Ir3V2O10 (space group P42/mnm) | r2SCAN meta-GGA (remark: the magnetic order is undecided) | largest site-resolved magnetic moment 0.74 Bohr magnetons | spontaneous magnetization 0.00 T | abs((N_↑ − N_↓)/(N_↑ + N_↓)) at EF 0.00 % | lowest energy among non-FM spin configurations, referenced to FM 0.0 meV per magnetic atom
TiIrSi (space group Pnma) | r2SCAN meta-GGA | atomic volume 14.5 Å3/atom
V2B2O5 (space group P21/c) | r2SCAN+U | B0 127 GPa
Mg2Mn3Ga (space group R-3m) | r2SCAN meta-GGA | largest site-resolved magnetic moment 3.71 Bohr magnetons | spontaneous magnetization 0.00 T | abs((N_↑ − N_↓)/(N_↑ + N_↓)) at EF 0.00 % | lowest energy among non-FM spin configurations, referenced to FM -89 meV per magnetic atom
Cs2HgSn (310) surface (space group Cmcm) | r2SCAN meta-GGA | surface energy 0.21 J/m2
Y2PtP2S (space group P-1) | r2SCAN+rVV10 | net spin moment 0.00 Bohr magnetons per atom
ordered RhAs0.8P0.2 (space group P2_1/c) | r2SCAN+rVV10 | density ρ 9.28 g/cm3 | formation energy with respect to competing phases 79 meV atom⁻¹ | cohesive energy 5.06 eV/atom | N(EF) 0.42 per eV per atom
CoInO3 (space group R3c), no spin | r2SCAN+U | density ρ 7.24 g/cm3
YRuBO5 (space group P-1) | HSE06 hybrid DFT | calculated band gap Eg 1.42 eV
ordered GeSe0.8S0.2 (space group R-3m) | r2SCAN+rVV10 | formation energy per atom -0.16 eV/atom
LiPaUO6 (space group Pbcn) | r2SCAN meta-GGA | ε_elec from r2SCAN 5.93
Y2Mn2Cm2O5Te2F2 (space group C2) | HSE06 hybrid DFT | average altermagnetic splitting ⟨ΔE⟩ from HSE06 0.087 eV